First-principles data

Formula & Case & Functional & Remark & Result \\
\hline
H adatom on Mo(110) precovered with 15.2 O atoms per nm² & periodic surface cell of 1.12 square nanometres & rev-vdW-DF2 & this method missed its lab check on clean surfaces; the surface itself rearranges & formation energy (against H2(g)) 0.18 eV; change in adsorption energy from the clean surface (positive if weaker) 0.89 eV \\
adsorbed cyclo[CCCHCHCH] on the Si-terminated PtSi(011) surface (axes b < a < c) & - & RPBE//rev-vdW-DF2 & the same calculation in rev-vdW-DF2 missed its lab check & formation energy (against CH4(g) and H2(g)) 7.08 eV \\
SiBr$_{3}$/t-WSi$_{2}$(112) (Si-terminated) & - & rev-vdW-DF2 & this method missed its lab check & formation energy (against HBr(g), SiH4(g) and H2(g)) -3.61 eV \\
nitrogen substituting for oxygen in amorphous indium gallium zinc oxide (In:Ga:Zn = 1:3:2) & O site originally coordinated by three Ga (1.86, 1.87, 2.19 Å) and one In (2.30 Å), E$_{F}$ at the CBM, referenced to ½N$_{2}$ and ½O$_{2}$ & HISS & a learned potential made the glass; not checked against measurements, and a related check on crystals missed; one site in one model & formation energy (charge -1) 3.31 eV \\
Ti(HBr)(NH)Br$_{2}$ adsorbed on the N/Ti termination of TiN(100) & - & optB88-vdW//rev-vdW-DF2 & the same calculation in rev-vdW-DF2 missed its lab check; some starts fell apart, so it may be short-lived & formation energy (against Ti(s), HBr(g), NH3(g) and H2(g)) -6.05 eV \\
atomic C adsorbed on Sc/Si-terminated ScSi(010) (axes c < a < b) & - & r²SCAN+rVV10//rev-vdW-DF2 & the same calculation in rev-vdW-DF2 missed its lab check & formation energy (against CH4(g) and H2(g)) 2.45 eV \\
lone aluminum atom adsorbed on the (210) plane of its own fcc crystal (Al) & unreconstructed & DFT (r2SCAN) & not checked against measurements; this ideal face wouldn't be stable in equilibrium & formation energy (against the bulk) -0.03 eV \\
PH$_{2}$ adsorbed on the Ni/Si termination of NiSi(111) & - & optB88-vdW//rev-vdW-DF2 & the same calculation in rev-vdW-DF2 missed its lab check & formation energy (against PH3(g) and H2(g)) -1.01 eV \\
substitutional fluorine impurity (F_O) in an amorphous oxide of Ga and Zn in the atomic ratio 2:1 & O site, pre-defect bonds 1.81/1.88 Å to Ga and 1.99 Å to Zn, E$_{F}$ = E$_{C}$, vs. ½F$_{2}$ and ½O$_{2}$ & DD-PBE0 & a learned potential made the glass; not checked against measurements; one site in one model & formation energy (charge +1) 0.70 eV; formation energy (charge -1) -0.32 eV \\
AlH(CH3) adsorbed on Al-terminated θ-CuAl2(001) precovered with 2.2 hfac per nm² & 1.83 nm² cell, hfac: hexafluoroacetylacetonate & RPBE//rev-vdW-DF2 & the same calculation in rev-vdW-DF2 missed its lab check on clean surfaces; the layer rearranges into a lower form than its reference; the search may have missed a lower arrangement of the layer & formation energy (against Al(s) and CH4(g)) 0.33 eV \\
surface-bound NH$_{2}$ on silicon-terminated Mo$_{3}$Si(110) & - & RPBE//rev-vdW-DF2 & the same calculation in rev-vdW-DF2 missed its lab check & formation energy (against NH3(g) and H2(g)) -0.39 eV \\
substitutional chlorine impurity (Cl_O) in an amorphous oxide of In and Ga in the atomic ratio 1:2 & at an O site originally bonded to Ga at 1.79 Å, Ga at 1.83 Å, Fermi level at the conduction band minimum, against ½Cl2 and ½O2 & DFT (r2SCAN) & a learned potential made the glass; not checked against measurements; one site in one model & formation energy (charge +1) 2.41 eV; formation energy (charge -1) 3.08 eV \\